Simulation summary

DFT (r2SCAN) predicts that ThTc2Si2 [I4/mmm] has a ρ of 9.04 g/cc, a formation energy with respect to competing phases of -1 meV atom⁻¹, a cohesive energy of the solid of 6.25 eV per atom and a density of states at the Fermi level of 0.89 per eV per atom.

DFT (r2SCAN) predicts that monoclinic Zr<sub>2</sub>TaTe<sub>6</sub> [C2/m, #12] has a ρ of 6.71 g/cc, a formation energy with respect to competing phases of 29 meV atom⁻¹, a cohesive energy of the solid of 4.47 eV per atom and a density of states at the Fermi level of 0.40 per eV per atom.

r2SCAN+U gives monoclinic Li<sub>4</sub>FeSbO<sub>6</sub> [C2, #5] a ρ of 4.48 g/cc and a formation energy with respect to competing phases of -9 meV atom⁻¹.

DFT (r2SCAN) predicts that orthorhombic ThFe<sub>3</sub>Al<sub>2</sub> [Cmmm, #65] has a ρ of 7.58 g/cc, a formation energy with respect to competing phases of 32 meV atom⁻¹, a cohesive energy of the solid of 4.75 eV per atom and a density of states at the Fermi level of 0.71 per eV per atom.